InGaZnO4 with an amorphous structure, O atom (bonded to 1 In and 2 Ga; 2.69 Å from the defect) at an O vacancy holding two H (charge +2; as one H on metal and a hydroxyl; the missing O was bonded to 3 In and 1 Zn; nearest metals Zn at 1.7 Å, In at 2.2 Å, In at 2.3 Å, In at 2.5 Å and Zn at 3.0 Å)
functional: r²SCAN
remark: such values missed their lab check; a learned potential made the glass
¹⁷O quadrupolar coupling constant C_Q: -4.91 MHz
quadrupole asymmetry parameter η: 0.61